Computed values

amorphous HfO2 with an OH coverage of 6.7 nm⁻², etch step *Hf + *OH + HF(g) + NH3(g) → *Hf-F + H2O(g) + NH3(g) (HF turning OH into H2O, with NH3 as the proton's relay), 1.19 nm² surface cell by ωB97M-V//r2SCAN+rVV10 (remark: not checked against measurements; one patch of a glass that a learned potential made) -> combined adsorption energy of the two reactant molecules before reaction (negative = exothermic) -1.34 eV, ΔE (separated reactants → separated products) 0.52 eV, ΔE (separated reactants → separated products, best site) -0.73 eV
α-cristobalite SiO2(101) with 4.9 single silanols per nm², reaction O-Ni(C5H5)* + H2O + H2O → O-Ni(OH)* + CpH + H2O (co-reactant's ligand exchange; following O-H* + NiCp2 → O-Ni(C5H5)* + CpH; the grafted Ni is bonded to one O of the surface), 1.63 nm² cell by r2SCAN+rVV10 (remark: not checked against measurements) -> ΔE_coads, both molecules before reaction, negative means bound -1.77 eV, energy of the separated products relative to the separated reactants 0.79 eV, ΔE_rxn from the separated reactants to the separated products, at the most favourable site found 0.71 eV, energy of reaction from isolated reactants to adsorbed products, before any product desorbs -0.66 eV, desorption energy E_des of both volatile products 1.45 eV
a-Si3N4 with 4.3 NH2/nm² and 4.3 NH/nm², etch step (*N)3Si(NH2) + HF(g) + NH3(g) → (*N)3SiF + NH3(g) + NH3(g) (HF replacing NH2, with NH3 as the proton's relay), Si site, reactant r(Si-N) = 1.73, 1.73, 1.79, 1.79 Å, rupture of the 1.73 Å bond, A_cell = 1.16 nm² by RPBE//r2SCAN+rVV10 (remark: not checked against measurements; a proton is already shared or passed in the adsorbed state; one patch of a glass that a learned potential made; one site of one small amorphous model; the surface is metastable, as it has a lower form) -> combined adsorption energy E_ads of both molecules in the pre-reaction complex (negative if favourable) -0.65 eV
(111)-oriented germanium in which every top surface atom carries one H atom, etch step (*Ge)SiH2F + HF(g) + H2O(g) → *GeH + H2O(g) + SiH2F2(g) (HF breaking the last Si-Ge back bond, with H2O as the proton's relay), 1.25 nm² surface cell by HSE06-D3(BJ)//r2SCAN+rVV10 (remark: not checked against measurements) -> combined adsorption energy E_ads of both molecules in the pre-reaction complex (negative if favourable) -0.71 eV, ΔE_rxn with reactants and products at infinite separation -0.92 eV, ΔE_rxn from isolated reactants to adsorbed products (before desorption) -1.41 eV, combined desorption energy of the two volatile products 0.49 eV
GaN(0001) (0.75 ML NH2 + 0.25 ML NH3, occupying all Ga top sites), etch step *Ga + *NH2 + HF(g) + NH3(g) → *Ga-F + NH3(g) + NH3(g) (HF turning NH2 into NH3, with NH3 as the proton's relay), 1.05 nm² surface cell by HSE06-D3(BJ)//r2SCAN+rVV10 (remark: not checked against measurements; the polar slab has an unscreened field) -> combined adsorption energy of the two reactant molecules before reaction (negative = exothermic) -1.05 eV, ΔE (separated reactants → separated products) -1.15 eV, ΔE (separated reactants → separated products, best site) -1.15 eV, energy of reaction from the isolated reactants to the adsorbed products, without desorption -0.34 eV